Calculated properties

According to r2SCAN, LiMgN2H18B3 in P6_3/m has an electron density-of-states effective mass of 0.82 m₀, an effective conduction band density of states (300 K) of 1.9e+19 cm^-3, an energy difference between the first and second conduction bands of 0.18 eV, a m_h* of 4.6 m₀, a m*_DOS,h of 4.1 m₀ and an effective density of states in the valence band at 300 K of 2.1e+20 cm^-3.